When a ferroelectric o-phase (Pca21) ZrO<sub>2</sub> (001) layer between two grounded N-terminated VN (111) contacts (8-cation-layer single-domain film, rock-salt VN electrodes strained to match it, atomically abrupt interfaces, polarization relative to the cubic fluorite phase, layers counted from the interface at the tail of the polarization vector) is calculated with r2SCAN+rVV10 (remark: not checked against measurements; the electrode is strained by up to 5.0%; an electrode reconstructed), the PDOS of cation plane 7 at the Fermi level is 0.0019 per eV per cation and the PDOS of cation plane 8 at the Fermi level is 0.028 per eV per cation.
We ran LC-ωPBE-D3(BJ)/SMD//B3LYP-D4 with no outer waters on the aqueous conversion of [Mg(C4H4O6)(H2O)5] (octahedral, singlet, ligand bound by 1 carboxyl O, protonated at alcohol O ×2) to [Mg(C4H4O6)(H2O)4] (octahedral, singlet, ligand bound by 1 alcohol OH and 1 carboxyl O, protonated at alcohol O and coordinated alcohol O) (balanced by liquid water; ligand, in any protonation state: L-tartrate) (remark: not checked against measurements) and found that its ΔG⦵ at 25 °C is -4.5 kJ mol⁻¹.